Computed values

At the PET-OMAD-S (machine-learned potential) level, Ga2InP3 [I-4m2] shows a mean atomic volume of 21.8 Å3/atom.